Relaxed structures from a DFT study of cyclo[CH(O)CHCH2CH2CHCH] adsorbed on Ir(100)

They can include metastable forms and reference structures, such as a clean host or a free molecule. Learned potentials proposed many of the starting structures, and made any amorphous part.

A slab (C6H8Ir80O), relaxed in rev-vdW-DF2 with the first 48 atoms held:
95
Lattice="10.9144 0 0 0 10.9144 0 0 0 25" pbc="T T F"
Ir 0 0 6
Ir 2.729 0 6
Ir 5.457 0 6
Ir 8.186 0 6
Ir 0 2.729 6
Ir 2.729 2.729 6
Ir 5.457 2.729 6
Ir 8.186 2.729 6
Ir 0 5.457 6
Ir 2.729 5.457 6
Ir 5.457 5.457 6
Ir 8.186 5.457 6
Ir 0 8.186 6
Ir 2.729 8.186 6
Ir 5.457 8.186 6
Ir 8.186 8.186 6
Ir 1.364 1.364 7.929
Ir 4.093 1.364 7.929
Ir 6.822 1.364 7.929
Ir 9.55 1.364 7.929
Ir 1.364 4.093 7.929
Ir 4.093 4.093 7.929
Ir 6.822 4.093 7.929
Ir 9.55 4.093 7.929
Ir 1.364 6.822 7.929
Ir 4.093 6.822 7.929
Ir 6.822 6.822 7.929
Ir 9.55 6.822 7.929
Ir 1.364 9.55 7.929
Ir 4.093 9.55 7.929
Ir 6.822 9.55 7.929
Ir 9.55 9.55 7.929
Ir 0 0 9.859
Ir 2.729 0 9.859
Ir 5.457 0 9.859
Ir 8.186 0 9.859
Ir 0 2.729 9.859
Ir 2.729 2.729 9.859
Ir 5.457 2.729 9.859
Ir 8.186 2.729 9.859
Ir 0 5.457 9.859
Ir 2.729 5.457 9.859
Ir 5.457 5.457 9.859
Ir 8.186 5.457 9.859
Ir 0 8.186 9.859
Ir 2.729 8.186 9.859
Ir 5.457 8.186 9.859
Ir 8.186 8.186 9.859
Ir 1.357 1.373 11.822
Ir 4.094 1.358 11.803
Ir 6.83 1.379 11.825
Ir 9.55 1.364 11.818
Ir 1.344 4.09 11.837
Ir 4.093 4.094 11.807
Ir 6.839 4.09 11.843
Ir 9.541 4.102 11.848
Ir 1.362 6.816 11.82
Ir 4.093 6.824 11.809
Ir 6.826 6.814 11.822
Ir 9.55 9.544 11.804
Ir 1.373 9.552 11.801
Ir 4.091 9.555 11.807
Ir 6.814 9.552 11.801
Ir 9.543 6.803 11.862
Ir 2.752 2.726 13.632
Ir 5.437 2.727 13.636
Ir 2.74 5.462 13.631
Ir 5.432 5.462 13.63
Ir 0.018 8.205 13.627
Ir 2.731 8.188 13.632
Ir 5.448 8.19 13.631
Ir 8.17 8.231 13.621
Ir 0.005 10.893 13.626
Ir 2.732 10.911 13.634
Ir 5.455 10.913 13.637
Ir 8.183 10.906 13.623
Ir 0.076 2.708 13.693
Ir 8.134 2.698 13.7
Ir 0.013 5.455 13.713
Ir 8.151 5.518 13.819
O 9.607 2.834 15.244
C 8.252 4.719 15.844
C 10.745 4.988 15.786
H 9.433 7.875 15.876
H 0.773 4.473 16.031
C 8.144 6.138 15.957
C 9.578 4.04 16.054
H 7.373 4.108 16.071
H 7.144 6.537 16.151
C 9.276 6.977 16.508
H 0.541 6.885 16.556
C 10.596 6.212 16.69
H 9.649 3.671 17.102
H 8.935 7.376 17.481
H 10.648 5.845 17.735

A slab (C6H8Ir80O), relaxed in rev-vdW-DF2 with the first 48 atoms held:
95
Lattice="10.9144 0 0 0 10.9144 0 0 0 25" pbc="T T F"
Ir 0 0 6
Ir 2.729 0 6
Ir 5.457 0 6
Ir 8.186 0 6
Ir 0 2.729 6
Ir 2.729 2.729 6
Ir 5.457 2.729 6
Ir 8.186 2.729 6
Ir 0 5.457 6
Ir 2.729 5.457 6
Ir 5.457 5.457 6
Ir 8.186 5.457 6
Ir 0 8.186 6
Ir 2.729 8.186 6
Ir 5.457 8.186 6
Ir 8.186 8.186 6
Ir 1.364 1.364 7.929
Ir 4.093 1.364 7.929
Ir 6.822 1.364 7.929
Ir 9.55 1.364 7.929
Ir 1.364 4.093 7.929
Ir 4.093 4.093 7.929
Ir 6.822 4.093 7.929
Ir 9.55 4.093 7.929
Ir 1.364 6.822 7.929
Ir 4.093 6.822 7.929
Ir 6.822 6.822 7.929
Ir 9.55 6.822 7.929
Ir 1.364 9.55 7.929
Ir 4.093 9.55 7.929
Ir 6.822 9.55 7.929
Ir 9.55 9.55 7.929
Ir 0 0 9.859
Ir 2.729 0 9.859
Ir 5.457 0 9.859
Ir 8.186 0 9.859
Ir 0 2.729 9.859
Ir 2.729 2.729 9.859
Ir 5.457 2.729 9.859
Ir 8.186 2.729 9.859
Ir 0 5.457 9.859
Ir 2.729 5.457 9.859
Ir 5.457 5.457 9.859
Ir 8.186 5.457 9.859
Ir 0 8.186 9.859
Ir 2.729 8.186 9.859
Ir 5.457 8.186 9.859
Ir 8.186 8.186 9.859
Ir 4.086 1.366 11.801
Ir 6.822 1.368 11.823
Ir 9.55 1.364 11.844
Ir 1.365 4.095 11.818
Ir 4.098 4.1 11.806
Ir 6.833 4.083 11.834
Ir 9.542 4.08 11.845
Ir 1.368 6.825 11.807
Ir 4.095 6.825 11.807
Ir 6.815 6.82 11.807
Ir 9.545 6.823 11.807
Ir 4.088 9.541 11.803
Ir 1.355 9.557 11.831
Ir 6.826 9.556 11.812
Ir 9.563 9.574 11.844
Ir 1.341 1.355 11.852
Ir 2.743 2.733 13.625
Ir 5.43 2.729 13.625
Ir 0.007 5.478 13.634
Ir 2.735 5.461 13.634
Ir 5.45 5.463 13.635
Ir 8.176 5.486 13.633
Ir 0.001 8.162 13.636
Ir 2.732 8.181 13.636
Ir 5.455 8.187 13.637
Ir 8.181 8.18 13.632
Ir 2.759 10.911 13.633
Ir 5.433 10.911 13.627
Ir 0.023 2.769 13.69
Ir 0.011 10.896 13.723
Ir 8.135 10.872 13.668
Ir 8.174 2.764 13.77
O 10.622 0.165 15.646
C 8.547 1.502 15.632
H 7.892 0.622 15.828
C 10.804 2.588 15.79
C 7.945 2.794 15.887
H 10.597 4.732 16.005
C 9.987 1.332 16.105
H 0.935 2.408 16.092
H 6.869 2.801 16.103
H 8.312 4.834 16.422
C 10.248 3.81 16.519
C 8.714 3.835 16.67
H 9.936 1.211 17.216
H 10.706 3.853 17.524
H 8.456 3.668 17.734

A slab (C6H8Ir80O), relaxed in rev-vdW-DF2 with the first 48 atoms held:
95
Lattice="10.9144 0 0 0 10.9144 0 0 0 25" pbc="T T F"
Ir 0 0 6
Ir 2.729 0 6
Ir 5.457 0 6
Ir 8.186 0 6
Ir 0 2.729 6
Ir 2.729 2.729 6
Ir 5.457 2.729 6
Ir 8.186 2.729 6
Ir 0 5.457 6
Ir 2.729 5.457 6
Ir 5.457 5.457 6
Ir 8.186 5.457 6
Ir 0 8.186 6
Ir 2.729 8.186 6
Ir 5.457 8.186 6
Ir 8.186 8.186 6
Ir 1.364 1.364 7.929
Ir 4.093 1.364 7.929
Ir 6.822 1.364 7.929
Ir 9.55 1.364 7.929
Ir 1.364 4.093 7.929
Ir 4.093 4.093 7.929
Ir 6.822 4.093 7.929
Ir 9.55 4.093 7.929
Ir 1.364 6.822 7.929
Ir 4.093 6.822 7.929
Ir 6.822 6.822 7.929
Ir 9.55 6.822 7.929
Ir 1.364 9.55 7.929
Ir 4.093 9.55 7.929
Ir 6.822 9.55 7.929
Ir 9.55 9.55 7.929
Ir 0 0 9.859
Ir 2.729 0 9.859
Ir 5.457 0 9.859
Ir 8.186 0 9.859
Ir 0 2.729 9.859
Ir 2.729 2.729 9.859
Ir 5.457 2.729 9.859
Ir 8.186 2.729 9.859
Ir 0 5.457 9.859
Ir 2.729 5.457 9.859
Ir 5.457 5.457 9.859
Ir 8.186 5.457 9.859
Ir 0 8.186 9.859
Ir 2.729 8.186 9.859
Ir 5.457 8.186 9.859
Ir 8.186 8.186 9.859
Ir 1.37 1.356 11.806
Ir 4.104 1.37 11.831
Ir 9.549 1.363 11.824
Ir 1.356 4.093 11.803
Ir 4.089 4.09 11.818
Ir 6.825 4.098 11.839
Ir 1.36 6.829 11.806
Ir 4.094 6.824 11.822
Ir 6.822 6.823 11.836
Ir 9.545 6.814 11.829
Ir 9.555 9.545 11.809
Ir 1.365 9.552 11.807
Ir 4.087 9.557 11.809
Ir 6.818 9.557 11.807
Ir 6.829 1.389 11.856
Ir 9.527 4.079 11.858
Ir 2.73 0.001 13.638
Ir 0.039 2.721 13.631
Ir 2.722 2.726 13.634
Ir 0.008 5.459 13.633
Ir 2.693 5.466 13.623
Ir 0.003 8.186 13.637
Ir 2.723 8.193 13.634
Ir 5.447 8.214 13.635
Ir 8.187 8.196 13.638
Ir 0.007 10.908 13.636
Ir 5.455 10.907 13.645
Ir 8.19 10.88 13.631
Ir 8.216 2.686 13.707
Ir 5.456 2.78 13.717
Ir 5.41 5.479 13.669
Ir 8.174 5.469 13.709
O 8.089 2.736 15.649
C 5.816 3.699 15.682
C 5.15 5.036 15.738
C 7.944 5.149 15.795
H 4.064 4.94 15.902
C 7.29 3.795 16.12
H 9.006 5.075 16.089
H 7.493 7.249 16.073
H 5.279 2.913 16.249
H 5.202 7.04 16.526
C 7.258 6.281 16.554
C 5.735 6.086 16.669
H 7.294 3.696 17.233
H 7.696 6.341 17.568
H 5.491 5.751 17.697
